Calculated properties

Calculations on interstitial La diffusion in tetragonal LaVO₄ (ion charge: 3, path: the easiest) with r2SCAN on a learned potential's paths yield a migration barrier of 0.11 eV.

Calculations on a (01-12)-oriented surface of Cu₆Zn₃As₄S₁₂ (R3) (CuS termination above CuS and Zn, from the bulk band edges) with r²SCAN yield an electron affinity of 4.3 eV.

Calculations on the N-In pair (N_O–In_Hf) in monoclinic HfO₂ (P2₁/c) with PBE0 yield a metastable transition level above valence band (+3/+2) of 2.01 eV and a metastable transition level above valence band (+2/+1) of 1.95 eV.

With r2SCAN+U, we obtain for a (11-20)-oriented surface of MgZnCoF₆ (P-31c) (3 F termination above MgZnCo) a moment within spheres of topmost atoms (Co) of 2.58 μB.

Calculations on a (110)-oriented surface of CaGaO(BO₃) (Ccc2) (Ca termination above O and B, from the bulk band edges) with r²SCAN yield an ionization potential of 6.0 eV.

Calculations on Al on Zn's site in Mg2ZnP2 (P3m1) (in the growth that favours it most) with r2SCAN with HSE06 band edges yield a formation energy with Fermi level in mid gap of 0.48 eV.

With r²SCAN, we obtain for rock salt TbP a formation energy of -1.9 eV/atom.

With r2SCAN+rVV10 with HSE06 band edges, we obtain for substitutional Sb on the Te site (Sb_Te) in In₂MoO₄(TeO₃)₂ (P2₁/c) (on the 4e position, fractional coordinates 0.19, 0.19, 0.47) a transition level above valence band (+1/-1) of 1.99 eV and a transition level below conduction band (+1/-1) of 1.93 eV.

With r²SCAN, we obtain for a (121)-oriented surface of MnPd₄ (I4/m) (MnPd₄ termination above MnPd₄) a moment within spheres of topmost atoms (Mn) of 4.30 μB.

With r2SCAN with HSE06 band edges, we obtain for substitutional Ti on the Ta site (Ti_Ta) in ZnTa₂O₆ (Pbcn) (4c (0, 0.78, 0.25)) (remark: further charges may be stable) a unpaired electrons (charge -1) of 0.00 and a unpaired electrons (charge -2) of 1.

Calculations on the Sb self-interstitial (Sbᵢ) in BiSb₃Te₆ (R-3m) (Δμ at the growth limit of lowest defect ΔHf) with r2SCAN+rVV10 with HSE06 band edges (remark: further charges may be stable) yield a formation energy with Fermi level at valence band top (charge +3) of 1.07 eV and a formation energy with Fermi level at valence band top (charge +1) of 1.97 eV.

Calculations on the B-B pair (B_C–B_C) in 4H-SiC (P6₃mc) with HSE06 yield a transition level above valence band (+1/0) of 0.03 eV, a transition level below conduction band (+1/0) of 3.11 eV, a transition level above valence band (0/-1) of 1.09 eV, a transition level below conduction band (0/-1) of 2.05 eV, a transition level above valence band (-1/-2) of 1.58 eV and a transition level below conduction band (-1/-2) of 1.56 eV.

With r2SCAN+rVV10 with HSE06 band edges, we obtain for the Zn vacancy (V_Zn) in Hg₂ZnTe₃ (Cc) (Δμ at the growth limit of lowest defect ΔHf) a formation energy with Fermi level in mid gap of 0.73 eV.

Calculations on a (021)-oriented surface of Rb₂UF₆ (Cmcm) (F termination above Rb and 2 F, from the bulk band edges) with r2SCAN+U yield an ionization potential of 4.5 eV.

Calculations on SrZnAsF (P4/nmm) with r²SCAN yield a volume of 19 Å³/atom.

With r2SCAN+rVV10, we obtain for AuGaI₃Br (P1) a formation energy of -0.4 eV/atom.